First-principles data

[r2SCAN+rVV10] monoclinic LaPb2RbBr8 (space group P2/m): number of 4p electrons per rubidium atom in filled states = 6.0, occupied Rb 4p band center relative to the valence band maximum = -9.10 eV, number of 6s electrons per lead atom in filled states = 2.0, occupied Pb 6s band center relative to the valence band maximum = -6.33 eV, number of 6p electrons per lead atom in filled states = 1.3, number of 5d electrons per lanthanum atom in filled states = 1.6
[r2SCAN+U] monoclinic NpMn3O6F2 (space group C2/m): number of 2p electrons per oxygen atom in filled states = 4.7, occupied O 2p band center relative to the valence band maximum = -3.90 eV, number of 2p electrons per fluorine atom in filled states = 5.7, occupied F 2p band center relative to the valence band maximum = -4.45 eV
[r2SCAN meta-GGA] Pd3AuP8 (space group R-3): number of 4d electrons per palladium atom in filled states = 8.9, occupied Pd 4d band centre relative to EF = -4.98 eV, number of 5d electrons per gold atom in filled states = 9.2, occupied Au 5d band centre relative to EF = -6.53 eV, number of 3p electrons per phosphorus atom in filled states = 3.5, occupied P 3p band centre relative to EF = -4.49 eV
[r2SCAN meta-GGA] monoclinic Ni4TiZr2Sb4 (space group Pm): number of 4d electrons per zirconium atom in filled states = 3.2, occupied Zr 4d band centre relative to EF = -2.60 eV, number of 3d electrons per titanium atom in filled states = 3.0, occupied Ti 3d band centre relative to EF = -1.93 eV, number of 3d electrons per nickel atom in filled states = 8.9, occupied Ni 3d band centre relative to EF = -2.17 eV
[r2SCAN+rVV10] monoclinic C13H6HgN4OS2 (space group C2/c): number of 5d electrons per mercury atom in filled states = 9.9, occupied Hg 5d band center relative to the valence band maximum = -5.67 eV, number of 2p electrons per carbon atom in filled states = 2.6, occupied C 2p band center relative to the valence band maximum = -4.68 eV, number of 2p electrons per oxygen atom in filled states = 4.5, occupied O 2p band center relative to the valence band maximum = -3.44 eV
[r2SCAN meta-GGA] rhombohedral Au2V3Ti3 (space group R32): number of 3d electrons per titanium atom in filled states = 3.0, occupied Ti 3d band centre relative to EF = -1.70 eV, number of 3d electrons per vanadium atom in filled states = 4.0, occupied V 3d band centre relative to EF = -1.51 eV, number of 5d electrons per gold atom in filled states = 9.4, occupied Au 5d band centre relative to EF = -5.82 eV
[r2SCAN meta-GGA] Ba3SrPa2N6 (space group C2/m): number of 2p electrons per nitrogen atom in filled states = 4.2, occupied N 2p band center relative to the valence band maximum = -1.78 eV
[r2SCAN meta-GGA] orthorhombic Rh3MgB (space group Amm2): number of 4d electrons per rhodium atom in filled states = 8.3, occupied Rh 4d band centre relative to EF = -2.83 eV, number of 2p electrons per boron atom in filled states = 2.4, occupied B 2p band centre relative to EF = -4.83 eV
[r2SCAN meta-GGA] trigonal SnKIO6 (space group P312): number of 5p electrons per iodine atom in filled states = 1.5, occupied I 5p band center relative to the valence band maximum = -5.55 eV, number of 2p electrons per oxygen atom in filled states = 5.0, occupied O 2p band center relative to the valence band maximum = -1.91 eV
[r2SCAN meta-GGA] monoclinic Co5KSe8 (space group C2/m): number of 3p electrons per potassium atom in filled states = 6.0, occupied K 3p band center relative to the valence band maximum = -14.92 eV, number of 3d electrons per cobalt atom in filled states = 7.7, occupied Co 3d band center relative to the valence band maximum = -1.92 eV, number of 4p electrons per selenium atom in filled states = 4.5, occupied Se 4p band center relative to the valence band maximum = -3.79 eV
[r2SCAN meta-GGA] tetragonal Al9Pd2La (space group I41/amd): number of 3p electrons per aluminum atom in filled states = 2.1, occupied Al 3p band centre relative to EF = -4.24 eV
[r2SCAN meta-GGA] Ta4N5 (space group I4/m): number of 5d electrons per tantalum atom in filled states = 3.1, occupied Ta 5d band centre relative to EF = -5.04 eV, number of 2p electrons per nitrogen atom in filled states = 4.1, occupied N 2p band centre relative to EF = -5.79 eV
[r2SCAN meta-GGA] tetragonal Ba2SbO4 (space group I4/mmm): number of 5p electrons per barium atom in filled states = 5.9, occupied Ba 5p band centre relative to EF = -13.89 eV, number of 5s electrons per antimony atom in filled states = 1.2, occupied Sb 5s band centre relative to EF = -8.27 eV, number of 5p electrons per antimony atom in filled states = 1.2, occupied Sb 5p band centre relative to EF = -6.81 eV
[r2SCAN meta-GGA] hexagonal Al3In2Ba3 (space group P63/mmc): number of 3p electrons per aluminum atom in filled states = 2.5, occupied Al 3p band centre relative to EF = -2.36 eV
[r2SCAN+U] parageorgbokiite (Cu5O8Se2Cl2): number of 3d electrons per copper atom in filled states = 9.2, occupied Cu 3d band center relative to the valence band maximum = -3.45 eV, number of 4p electrons per selenium atom in filled states = 2.1, occupied Se 4p band center relative to the valence band maximum = -5.30 eV, number of 3p electrons per chlorine atom in filled states = 5.6, occupied Cl 3p band center relative to the valence band maximum = -1.89 eV
[r2SCAN meta-GGA] triclinic K2C5O9N8 (space group P-1): number of 2p electrons per nitrogen atom in filled states = 2.6, occupied N 2p band center relative to the valence band maximum = -5.08 eV
[r2SCAN meta-GGA] monoclinic Ir7Y3Si4 (space group C2/m): number of 4d electrons per yttrium atom in filled states = 2.2, occupied Y 4d band centre relative to EF = -3.16 eV, number of 5d electrons per iridium atom in filled states = 8.1, occupied Ir 5d band centre relative to EF = -3.09 eV, number of 3p electrons per silicon atom in filled states = 2.8, occupied Si 3p band centre relative to EF = -4.35 eV
[r2SCAN meta-GGA] trigonal TiTlNaF6 (space group P312): number of 2p electrons per fluorine atom in filled states = 5.6, occupied F 2p band center relative to the valence band maximum = -2.80 eV
[r2SCAN meta-GGA] tetragonal SnGa3Ru4 (space group P4/mmm): number of 4d electrons per ruthenium atom in filled states = 7.5, occupied Ru 4d band centre relative to EF = -2.03 eV, number of 4s electrons per gallium atom in filled states = 1.0, occupied Ga 4s band centre relative to EF = -7.42 eV, number of 4p electrons per gallium atom in filled states = 2.0, occupied Ga 4p band centre relative to EF = -3.96 eV
[r2SCAN meta-GGA] monoclinic Gd5O10Se2Cl3 (space group C2/m): number of 5d electrons per gadolinium atom in filled states = 1.2, occupied Gd 5d band center relative to the valence band maximum = -2.53 eV, number of 4f electrons per gadolinium atom in filled states = 7.1, occupied Gd 4f band center relative to the valence band maximum = -2.58 eV, number of 4p electrons per selenium atom in filled states = 2.1, occupied Se 4p band center relative to the valence band maximum = -5.37 eV
[r2SCAN+rVV10] SbAs3 (space group R-3m): number of 5s electrons per antimony atom in filled states = 1.8, occupied Sb 5s band centre relative to EF = -9.45 eV, number of 5p electrons per antimony atom in filled states = 2.9, occupied Sb 5p band centre relative to EF = -4.00 eV, number of 4s electrons per arsenic atom in filled states = 1.8, occupied As 4s band centre relative to EF = -11.28 eV
[r2SCAN meta-GGA] monoclinic RhLa2NaO6 (space group P21/c): number of 5d electrons per lanthanum atom in filled states = 1.1, occupied La 5d band center relative to the valence band maximum = -3.14 eV, number of 4f electrons per lanthanum atom in filled states = 0.2, occupied La 4f band center relative to the valence band maximum = -2.21 eV, number of 4d electrons per rhodium atom in filled states = 6.6, occupied Rh 4d band center relative to the valence band maximum = -4.33 eV
[r2SCAN+U] orthorhombic V2Mn8Ba7O10F23 (space group Cmmm): number of 5p electrons per barium atom in filled states = 5.9, occupied Ba 5p band centre relative to EF = -12.03 eV, number of 3d electrons per manganese atom in filled states = 5.0, occupied Mn 3d band centre relative to EF = -3.30 eV, number of 3d electrons per vanadium atom in filled states = 2.9, occupied V 3d band centre relative to EF = -4.75 eV
[r2SCAN meta-GGA] CaLa3In2 (space group Pmma): number of 5d electrons per lanthanum atom in filled states = 2.2, occupied La 5d band centre relative to EF = -1.24 eV, number of 4f electrons per lanthanum atom in filled states = 0.1, occupied La 4f band centre relative to EF = -0.74 eV, number of 5s electrons per indium atom in filled states = 1.2, occupied In 5s band centre relative to EF = -5.11 eV